Calculated properties

* threefold-coordinated Si atom with one dangling bond and three C neighbours, near the interface between Al2O3 and 4H-SiC(0001), 0.9 Å into the 4H-SiC from interface 1, the Si face, (0001), of 4H-SiC against Al2O3, total charge 0, reaction: Si-H + H′2 → Si-H′ + HH′: RPBE + transition-state theory with a kT/h prefactor (remark: one path at one site in one model; the same calculation in HSE06 missed its lab check) log10(kf/s⁻¹) with zero-point energy correction at 125 °C -7.7, log10(kf/s⁻¹) with zero-point energy correction at 400 °C 1.0, log10(k_rev/s⁻¹) with zero-point energy correction at 125 °C -7.4, log10(k_rev/s⁻¹) with zero-point energy correction at 400 °C 1.1
* adsorbed SiF3CH3 splitting into adsorbed CH3 and SiF3 on the C54-TiSi2(131) slab (Si/Ti-terminated, axes a < b < c): harmonic transition-state theory on RPBE//rev-vdW-DF2 (remark: DFT didn't follow the whole path) log10(kf/s⁻¹) at 200 °C -3.3, log10(kf/s⁻¹) at 300 °C -0.8, log10(kf/s⁻¹) at 400 °C 1.0, base-10 logarithm of the per-site reverse rate constant in s⁻¹ at 300 °C and unit coverages 0.6, log10 of the reactive sticking probability at 300 °C -15.5
* low-density amorphous SiO2 network, reaction Si-O + HCl → Si-Cl + H-O of one molecule with one Si-O bond, breaking one 1.62 Å bond, chosen for its low saddle-point energy, between an attacked Si with 4 O ligands and a leaving O linking 2 Si at an angle of 129°: PBE0-D3(BJ) on r²SCAN+rVV10 geometries (remark: barely checked against measurements; the glass is a bond-switching model; probably about 0.2 eV too low, to judge by coupled cluster on molecules; the attacked bond doesn't fully break) barrier height ΔE‡ relative to the infinitely separated molecule and glass 0.65 eV, energy barrier relative to the most stable pre-reaction complex at the bond 0.99 eV
* one Nb atom on free-standing monolayer 1H-MoTe2 with one Te vacancy in the upper face: r²SCAN+rVV10 (remark: this method missed its lab check; the top is a crossing of two electronic states) penetration transition-state energy vs. free atom -2.33 eV, transition-state energy of through-layer migration, bulk niobium as reference 4.43 eV, energy of the penetration transition state referenced to the adatom on the pristine sheet -0.17 eV
* rutile TiO2, osmium-on-titanium substitution, net spin moment: 1 μB for charge +3, 2 μB for charge +2: HSE06 + one-dimensional multiphonon theory (remark: depends on the cell's size; from an extrapolated curve; other routes probably dominate; such values missed their lab check badly, and real capture can be far faster) direct MPE electron capture cross section at 300 K (initial charge +3) 1.1e-24 cm², direct MPE electron capture cross section at 450 K (initial charge +3) 4.1e-24 cm², Cn (300 K, direct multiphonon capture, defect charge q = +3 before capture) 1.4e-17 cm³/s
* the reaction cyclo[CCHCHCHCH]* → CHCHCHCHC* on Al/Ru-terminated RuAl(110): harmonic transition-state theory on r²SCAN+rVV10//rev-vdW-DF2 (remark: the same calculation in rev-vdW-DF2 missed its lab check on barriers; the slab's lower magnetic state isn't used) log10(kf/s⁻¹) at 200 °C 8.4, log10(kf/s⁻¹) at 300 °C 9.2, log10(kf/s⁻¹) at 400 °C 9.8, log10 of the reverse rate constant in s⁻¹ at 300 °C 5.1
* isolated W adatom on 2 ML of pseudomorphic Mo on Ru(0001): transition-state theory on PBEsol (remark: not checked against measurements; the adatom is partly embedded, or the surface buckles under it; the added element's arrangement is assumed; the prefactor is assumed, and may be tenfold off) hopping rate per path in the second easiest direction at 25 °C 2.8e+06 s⁻¹, hopping rate per path in the second easiest direction at 100 °C 6.7e+07 s⁻¹, hopping rate per path in the second easiest direction at 250 °C 2.7e+09 s⁻¹, hopping rate per path in the second easiest direction at 400 °C 2.2e+10 s⁻¹
* an O vacancy with added H and OH near the interface of HfO2/SiO2 on Si(001), 0.1 Å into the amorphous SiO2 from interface 1, the upper (001) face of Si against SiO2: HSE (remark: one site in one model) net magnetic moment (spin only) in charge state 0 0.00 Bohr magnetons